First-principles data

When Co_Ti× in G-phase Ti6Co7Al16 (29-atom cell) is calculated with N12, the average DOS within approximately ±0.4 eV of the Fermi level is 0.588 states/eV per atom.

When V_O× (3-fold site) in Ba1 Fe1 O8 S2 (P-3) (36-atom cell, from the pure elements) is calculated with r²SCAN+rVV10 (remark: doubtful: it includes the strain energy of another functional's geometry), the formation enthalpy is 2.9 eV.